{"formula": "Ba2 Bi3", "sg": "Immm, no. 71", "xc": "r²SCAN+rVV10", "current spin polarization P (majority minus minority) [%]": 0.00, "r.m.s. velocity on the Fermi surface [10⁵ m/s]": 6.68, "smallest principal value of the plasma frequency tensor [eV]": 1.04, "ρ0λ [10⁻¹⁶ Ω m²]": 26.9, "(ρλ)_min (best transport axis) [10⁻¹⁶ Ω m²]": 12.7, "ρ0λ along the worst transport axis [10⁻¹⁶ Ω m²]": 188.2}
{"formula": "Bi1 In2 Te3", "sg": "P3̄m1, no. 164", "xc": "r²SCAN+rVV10", "current spin polarization P (majority minus minority) [%]": 0.00, "r.m.s. velocity on the Fermi surface [10⁵ m/s]": 7.04, "smallest principal value of the plasma frequency tensor [eV]": 4.13, "ρ0λ [10⁻¹⁶ Ω m²]": 21.3, "(ρλ)_min (best transport axis) [10⁻¹⁶ Ω m²]": 20.8, "ρ0λ along the worst transport axis [10⁻¹⁶ Ω m²]": 21.6}
{"formula": "TiReSi", "sg": "P-62m", "xc": "r²SCAN", "current spin polarization P (majority minus minority) [%]": 0.00, "smallest principal value of the plasma frequency tensor [eV]": 1.74, "intraband plasma frequency maximised over crystal directions [eV]": 3.15, "ρ0λ [10⁻¹⁶ Ω m²]": 35.7, "(ρλ)_min (best transport axis) [10⁻¹⁶ Ω m²]": 19.6, "ρ0λ along the worst transport axis [10⁻¹⁶ Ω m²]": 60.7}
{"formula": "Cu2Te3", "sg": "C2/m", "xc": "r²SCAN", "current spin polarization P (majority minus minority) [%]": 0.00, "smallest principal value of the plasma frequency tensor [eV]": 3.14, "intraband plasma frequency maximised over crystal directions [eV]": 4.54, "ρ0λ [10⁻¹⁶ Ω m²]": 19.6, "(ρλ)_min (best transport axis) [10⁻¹⁶ Ω m²]": 16.8, "ρ0λ along the worst transport axis [10⁻¹⁶ Ω m²]": 28.7}
{"formula": "C40 niobium disilicide", "sg": "P6₂22, no. 180", "xc": "r²SCAN", "current spin polarization P (majority minus minority) [%]": 0.00, "smallest principal value of the plasma frequency tensor [eV]": 3.11, "intraband plasma frequency maximised over crystal directions [eV]": 4.02, "ρ0λ [10⁻¹⁶ Ω m²]": 20.2, "(ρλ)_min (best transport axis) [10⁻¹⁶ Ω m²]": 19.9, "ρ0λ along the worst transport axis [10⁻¹⁶ Ω m²]": 20.4}
{"formula": "Co1 Ni1 Si4", "sg": "R3̄m, no. 166", "xc": "r²SCAN", "current spin polarization P (majority minus minority) [%]": 0.00, "smallest principal value of the plasma frequency tensor [eV]": 5.53, "intraband plasma frequency maximised over crystal directions [eV]": 5.82, "ρ0λ [10⁻¹⁶ Ω m²]": 14.8, "(ρλ)_min (best transport axis) [10⁻¹⁶ Ω m²]": 14.2, "ρ0λ along the worst transport axis [10⁻¹⁶ Ω m²]": 15.9}
{"formula": "Bi3 O5", "sg": "C2/m, no. 12", "xc": "r²SCAN", "current spin polarization P (majority minus minority) [%]": 0.00, "smallest principal value of the plasma frequency tensor [eV]": 0.25, "intraband plasma frequency maximised over crystal directions [eV]": 3.81, "ρ0λ [10⁻¹⁶ Ω m²]": 57.1, "(ρλ)_min (best transport axis) [10⁻¹⁶ Ω m²]": 20.7, "r.m.s. velocity on the Fermi surface [10⁵ m/s]": 5.88}
{"formula": "N1 Ta2 Zr1", "sg": "P4/nmm, no. 129", "xc": "r²SCAN", "current spin polarization P (majority minus minority) [%]": 0.00, "smallest principal value of the plasma frequency tensor [eV]": 3.84, "intraband plasma frequency maximised over crystal directions [eV]": 4.83, "ρ0λ [10⁻¹⁶ Ω m²]": 11.6, "(ρλ)_min (best transport axis) [10⁻¹⁶ Ω m²]": 10.6, "ρ0λ along the worst transport axis [10⁻¹⁶ Ω m²]": 14.4}